Computed values

Task: estimate the r2SCAN+rVV10 result for Ni₂AgAl₃ (P4/mmm).
Answer: energy of formation -0.5 eV/atom

Task: estimate the PBEsol+D3(BJ) result for GaAlB2N4 (P3m1) (remark: doubtful: it includes the strain energy of another functional's geometry).
Answer: energy of formation -0.8 eV/atom

Task: estimate the PET-MAD-S 1.6+D3(BJ) (machine-learned potential) result for ordered ZnTe₀.₇₅Se₀.₂₅ (R3̄m).
Answer: energy of formation -0.5 eV/atom

Q: What does HSE give for Ta₂WO₆ (P4₂/mnm) (remark: doubtful: it includes the strain energy of another functional's geometry)?
A: The energy of formation is -2.4 eV/atom.

Q: What does mBEEF give for ordered Cs₀.₅Rb₀.₅Ag₃S₂ (C2/m) (remark: doubtful: it includes the strain energy of another functional's geometry)?
A: The energy of formation is -0.6 eV/atom.

Task: estimate the N12 result for ordered Cd₀.₂Zn₀.₈O (I4̄).
Answer: energy of formation -1.4 eV/atom

Q: What does DFT-LDA give for HfCuGe₂ (P4/nmm) (remark: doubtful: it includes the strain energy of another functional's geometry)?
A: The energy of formation is -0.5 eV/atom.

Task: estimate the OFR2 result for ordered Sc₂CS₀.₅Se₀.₅ (P6̄m2) (remark: doubtful: it includes the strain energy of another functional's geometry).
Answer: energy of formation -1.4 eV/atom

Task: estimate the HSE result for Ba2CuN2 (I4/mmm) (remark: doubtful: it includes the strain energy of another functional's geometry).
Answer: energy of formation -0.2 eV/atom

Task: estimate the rVV10 result for Mg₂Al₂Se₃Te₂ (P3̄m1).
Answer: energy of formation -0.9 eV/atom

Task: estimate the r2SCAN+rVV10 result for LaScNiS₃ (P2₁/m).
Answer: energy of formation -2.0 eV/atom

Task: estimate the PET-OMat-S (machine-learned potential) result for Cd₂ZnSSe₂ (P3m1).
Answer: energy of formation -0.7 eV/atom